Computed values

[r²SCAN] monoclinic HfO2 (#14), N_O-N_O, charge +2, at a 3-fold site of O, C1 symmetry, atom: one of the defect's two N, with 1 N and 3 Hf as neighbours (remark: the ground state's spin is unsure): Einstein wavenumber ν̃_E in the stiffest direction with the remaining atoms held fixed = 1034 cm-1, single-atom vibrational frequency along the axis of intermediate stiffness with all other atoms frozen = 505 cm-1, Einstein-oscillator wavenumber ν̃_E for one atom vibrating along its axis of smallest force constant in an otherwise rigid lattice = 418 cm-1
[r²SCAN] diamond cubic Si, Te_Si-O_i, charge +2, C1 but nearly Cs symmetry, atom: the defect's O, with 2 Si as neighbours: Einstein wavenumber ν̃_E in the stiffest direction with the remaining atoms held fixed = 1032 cm-1, single-atom vibrational frequency along the axis of intermediate stiffness with all other atoms frozen = 193 cm-1, Einstein-oscillator wavenumber ν̃_E for one atom vibrating along its axis of smallest force constant in an otherwise rigid lattice = 135 cm-1